r2SCAN ΔSCF on r2SCAN+rVV10 geometries predicts that a W atom (in a molecule with no bond to the surface; bonded to 6 Cl) of intact adsorbed WCl6 on amorphous SiO2 surface at a coverage of 4.1 OH per nm² (adsorption density 0.69 nm⁻²) (remark: not checked against measurements; one small patch, and a learned potential made the glass; the surface is metastable, as it has a lower form; less sure for a transition metal in a compound) has a W 4f7/2 binding-energy shift excluding final-state relaxation, relative to W coordinated to 6 Cl in gaseous WCl6 of 0.26 eV.
r2SCAN predicts that a Zn atom (neighbours O at 1.87, 1.94, 2.05 and 2.14 Å; nearest metal Ga at 2.91 Å; 2.15 Å from the defect) at an O vacancy with one H 3.1 Å away (charge 0; as H on metal; the missing O was bonded to 2 In and 2 Ga; the metals nearest to the vacant site are Zn at 2.2 Å, In at 2.2 Å, In at 2.3 Å, In at 2.5 Å and Ga at 3.6 Å) in amorphous oxide with a metal composition of In:Ga:Zn = 3:2:1 (remark: not checked against measurements; a learned potential made the glass; it may ionize in a larger cell; the isotropic part lacks core polarization; this form is never the stable one in HSE06) has a Fermi contact term a_iso for ⁶⁷Zn of 16.7 MHz, a smallest-magnitude ⁶⁷Zn A-tensor principal component of 13.3 MHz, a ⁶⁷Zn hyperfine tensor eigenvalue of second-largest magnitude of 17.1 MHz and a principal value of A(⁶⁷Zn) with the largest magnitude of 19.5 MHz.
PW6B95-D3(BJ)//ωB97X-D3(BJ) predicts that the reactant complex (RC) for the insertion reaction AlH(CH3)2 + GeH2 → AlH(GeH2CH3)(CH3) in the gas phase (singlet spin state) (remark: not checked against measurements) has a 298 K enthalpy referenced to the isolated reactants of -174.1 kJ mol⁻¹.
rev-vdW-DF2 predicts that CH2CCHC/HfSi(210) (Si termination, lattice parameters b < c < a) (remark: this method missed its lab check) has a formation energy w.r.t. CH4(g) + H2(g) of 4.22 eV.
RPBE//rev-vdW-DF2 gives HCOO adsorbed on Rh(111) precovered with 1.3 acac per nm² (1.57 nm² cell, acac: acetylacetonate) (remark: the same calculation in rev-vdW-DF2 missed its lab check on clean surfaces; the clean surface's cell may differ in width) an adsorption energy difference from the bare surface (positive if weaker) of 0.09 eV.
r2SCAN + one-dimensional multiphonon theory with HSE06 coupling predicts that the N_O defect in HfZrO4 (space group Pc) (at an O site coordinated by 1 Hf and 2 Zr (mean distance 2.11 Å), magnetic moment 0 μB in charge state +3 and 1 μB in charge state +2, metastable configuration in charge state +2) (remark: it has rearranged away from the named sites; the carrier changes its orbital on the way; one vibration describes it poorly; from an extrapolated curve; near or past the s-wave limit, so it only shows fast capture; such values missed their lab check badly, and real capture can be far faster) has a direct non-radiative multiphonon capture cross-section for electrons at 300 K, defect initially in charge state +3 of 1.4e-12 cm².
optB88-vdW//rev-vdW-DF2 gives CH3CH2I on Mo(110) with preadsorbed ethylbenzene (1.7 molecules/nm²) (1.75 nm² cell, PhEt: ethylbenzene) (remark: the same calculation in rev-vdW-DF2 missed its lab check on clean surfaces; the search may have missed a lower arrangement of the layer; the clean surface's cell may differ in width) an adsorption energy difference from the bare surface (positive if weaker) of 0.07 eV.
r2SCAN gives Pd substitution for Al at the (112)[1-10] symmetric tilt GB in CuAl2 (θ phase) (1 solute atom per 0.83 nm²) (remark: not checked against measurements; the fracture surfaces are metastable) a solute-induced change in the work of separation per solute atom in the Rice-Wang model, solute staying where cleavage leaves it (negative = embrittling) of 0.10 eV, a ΔW_sep (solute at its as-cleaved surface site) of 0.02 J m-2 and a free surface segregation energy E_seg (bulk CuAl2 substitutional reference, solute not moved from its as-cleaved site, exothermic negative) of -0.67 eV.